Simulation summary

We ran r2SCAN+rVV10 on the reaction Ge-Se + H2 → Ge-H + H-Se of one molecule with one Ge-Se bond in amorphous GeSe2 network (at the saddle point for breaking a typical 2.37 Å bond between the Ge under attack (4 Se neighbors) and the leaving Se (2 Ge neighbors, bond angle 98°)) (remark: a learned potential made the glass; other bonds change too) and found that its partial charge of the attacked germanium from Bader analysis is 1.00 e, its QTAIM charge of the leaving Se atom is -0.53 e, its net Bader charge on the reacting molecule's attacking H is -0.18 e and its Bader charge q(H) of the transferred atom is 0.12 e.